TlAg3F6 (P21/c) by r²SCAN+rVV10 → electrons' distance to the next band at their edge 2.40 eV, holes' least distance to the next band, among the states near their edge 0.00 eV, hole mass in the lightest direction 5.70 mₑ, hole mass in the heaviest direction 24.05 mₑ, distance from the holes' edge to the other spin's 0.00 eV, holes' distance to the next band at their edge 0.02 eV
cadmium hydroxide fluoride (P63mc) by r²SCAN+rVV10 → electrons' distance to the next band at their edge 2.61 eV, holes' least distance to the next band, among the states near their edge 0.00 eV, hole mass in the lightest direction 1.98 mₑ, hole mass in the heaviest direction 7.85 mₑ, distance from the holes' edge to the other spin's 0.00 eV, holes' distance to the next band at their edge 0.00 eV
gallium chloride (Cmce) by r²SCAN → electrons' distance to the next band at their edge 0.55 eV, holes' least distance to the next band, among the states near their edge 0.00 eV, hole mass in the lightest direction 2.78 mₑ, hole mass in the heaviest direction 29.45 mₑ, distance from the holes' edge to the other spin's 0.00 eV, holes' distance to the next band at their edge 0.02 eV
chalcopyrite beryllium silicon nitride by r²SCAN → electrons' distance to the next band at their edge 2.72 eV, holes' least distance to the next band, among the states near their edge 0.00 eV, hole mass in the lightest direction 1.10 mₑ, hole mass in the heaviest direction 1.11 mₑ, distance from the holes' edge to the other spin's 0.00 eV, holes' distance to the next band at their edge 0.02 eV
LiMgZnAlS4 (Pc) by r²SCAN → electrons' distance to the next band at their edge 0.76 eV, holes' least distance to the next band, among the states near their edge 0.01 eV, hole mass in the lightest direction 1.42 mₑ, hole mass in the heaviest direction 2.51 mₑ, distance from the holes' edge to the other spin's 0.00 eV, holes' distance to the next band at their edge 0.02 eV
AlGeAsO6 (Pc) by r²SCAN+rVV10 → electrons' distance to the next band at their edge 1.56 eV, holes' least distance to the next band, among the states near their edge 0.11 eV, hole mass in the lightest direction 1.15 mₑ, hole mass in the heaviest direction 15.42 mₑ, distance from the holes' edge to the other spin's 0.00 eV, holes' distance to the next band at their edge 0.23 eV
Ge2SiO6 (C2/m) by r²SCAN+rVV10 → electrons' distance to the next band at their edge 2.20 eV, holes' least distance to the next band, among the states near their edge 0.11 eV, hole mass in the lightest direction 1.34 mₑ, hole mass in the heaviest direction 22.49 mₑ, distance from the holes' edge to the other spin's 0.00 eV, holes' distance to the next band at their edge 0.38 eV
lithium tellurate (P4122) by r²SCAN+rVV10 → electrons' distance to the next band at their edge 1.20 eV, holes' least distance to the next band, among the states near their edge 0.00 eV, hole mass in the lightest direction 6.19 mₑ, hole mass in the heaviest direction 26.95 mₑ, distance from the holes' edge to the other spin's 0.00 eV, holes' distance to the next band at their edge 0.01 eV
BiTiSbO6 (P312) by r²SCAN+rVV10 → electrons' distance to the next band at their edge 0.69 eV, holes' least distance to the next band, among the states near their edge 1.25 eV, hole mass in the lightest direction 0.53 mₑ, hole mass in the heaviest direction 0.79 mₑ, distance from the holes' edge to the other spin's 0.00 eV, holes' distance to the next band at their edge 1.34 eV
ordered Ga0.5Al0.5AsO4 (P-1) by r²SCAN+rVV10 → electrons' distance to the next band at their edge 2.03 eV, holes' least distance to the next band, among the states near their edge 0.01 eV, hole mass in the lightest direction 1.86 mₑ, hole mass in the heaviest direction 18.96 mₑ, distance from the holes' edge to the other spin's 0.00 eV, holes' distance to the next band at their edge 0.30 eV
gallium(III) arsenate (P21/c) by r²SCAN+rVV10 → electrons' distance to the next band at their edge 4.10 eV, holes' least distance to the next band, among the states near their edge 0.55 eV, hole mass in the lightest direction 1.27 mₑ, hole mass in the heaviest direction 2.09 mₑ, distance from the holes' edge to the other spin's 0.00 eV, holes' distance to the next band at their edge 0.65 eV
LiCuBeAl2S5 (P21) by r²SCAN → electrons' distance to the next band at their edge 0.04 eV, holes' least distance to the next band, among the states near their edge 0.03 eV, hole mass in the lightest direction 1.22 mₑ, distance from the holes' edge to the other spin's 0.00 eV, holes' distance to the next band at their edge 0.06 eV
Cs2Rb3Na2Ag8V5O20 (I-42m) by r²SCAN+rVV10 → electrons' distance to the next band at their edge 0.06 eV, holes' least distance to the next band, among the states near their edge 0.25 eV, hole mass in the lightest direction 2.63 mₑ, distance from the holes' edge to the other spin's 0.00 eV, holes' distance to the next band at their edge 0.40 eV
NaAlS2 (I-42d) by r²SCAN → electrons' distance to the next band at their edge 0.25 eV, holes' least distance to the next band, among the states near their edge 0.00 eV, hole mass in the lightest direction 1.25 mₑ, hole mass in the heaviest direction 2.09 mₑ, distance from the holes' edge to the other spin's 0.00 eV, holes' distance to the next band at their edge 0.37 eV
magnesium hydroxide fluoride (P-3m1) by r²SCAN+rVV10 → electrons' distance to the next band at their edge 2.35 eV, holes' least distance to the next band, among the states near their edge 0.00 eV, hole mass in the lightest direction 3.39 mₑ, distance from the holes' edge to the other spin's 0.00 eV, holes' distance to the next band at their edge 0.00 eV
Cs2AuI5 (I4mm) by r²SCAN+rVV10 → electrons' distance to the next band at their edge 2.91 eV, holes' least distance to the next band, among the states near their edge 0.00 eV, hole mass in the lightest direction 0.32 mₑ, hole mass in the heaviest direction 1.74 mₑ, distance from the holes' edge to the other spin's 0.00 eV, holes' distance to the next band at their edge 0.46 eV
Cs2AgI3 (Pnma) by r²SCAN+rVV10 → electrons' distance to the next band at their edge 0.54 eV, holes' least distance to the next band, among the states near their edge 0.00 eV, hole mass in the lightest direction 2.22 mₑ, hole mass in the heaviest direction 4.96 mₑ, distance from the holes' edge to the other spin's 0.00 eV, holes' distance to the next band at their edge 0.06 eV
ZnBe4S5 (P21) by r²SCAN → electrons' distance to the next band at their edge 0.12 eV, holes' least distance to the next band, among the states near their edge 0.00 eV, hole mass in the lightest direction 0.97 mₑ, hole mass in the heaviest direction 1.41 mₑ, distance from the holes' edge to the other spin's 0.00 eV, holes' distance to the next band at their edge 0.00 eV
Li2ZnSiS4 (Pc) by r²SCAN → electrons' distance to the next band at their edge 0.45 eV, holes' least distance to the next band, among the states near their edge 0.14 eV, hole mass in the lightest direction 0.92 mₑ, hole mass in the heaviest direction 2.40 mₑ, distance from the holes' edge to the other spin's 0.00 eV, holes' distance to the next band at their edge 0.24 eV
Pr6OsBr10 (P-1) by r²SCAN+rVV10 → electrons' distance to the next band at their edge 0.32 eV, holes' least distance to the next band, among the states near their edge 0.31 eV, hole mass in the lightest direction 2.70 mₑ, hole mass in the heaviest direction 10.43 mₑ, distance from the holes' edge to the other spin's 0.07 eV, holes' distance to the next band at their edge 1.75 eV
Y2AgGaO5 (P31m) by r²SCAN → electrons' distance to the next band at their edge 1.25 eV, holes' least distance to the next band, among the states near their edge 0.00 eV, hole mass in the lightest direction 2.37 mₑ, distance from the holes' edge to the other spin's 0.00 eV, holes' distance to the next band at their edge 0.00 eV
Mg9Zn2O10(OH)F (P21/m) by r²SCAN+rVV10 → electrons' distance to the next band at their edge 1.45 eV, holes' least distance to the next band, among the states near their edge 0.14 eV, hole mass in the lightest direction 4.92 mₑ, hole mass in the heaviest direction 45.9 mₑ, distance from the holes' edge to the other spin's 0.00 eV, holes' distance to the next band at their edge 0.23 eV
GeAs2O7 (P1) by r²SCAN+rVV10 → electrons' distance to the next band at their edge 2.53 eV, holes' least distance to the next band, among the states near their edge 0.02 eV, hole mass in the lightest direction 3.20 mₑ, hole mass in the heaviest direction 24.25 mₑ, distance from the holes' edge to the other spin's 0.00 eV, holes' distance to the next band at their edge 0.26 eV
Mg4CoV3P16O48 (P-1) by r²SCAN+U → electrons' distance to the next band at their edge 1.05 eV, electrons' least distance to the next band, among the states near their edge 1.05 eV, distance from the electrons' edge to the other spin's 1.64 eV, hole mass in the lightest direction 6.60 mₑ, holes' distance to the next band at their edge 0.09 eV, holes' least distance to the next band, among the states near their edge 0.00 eV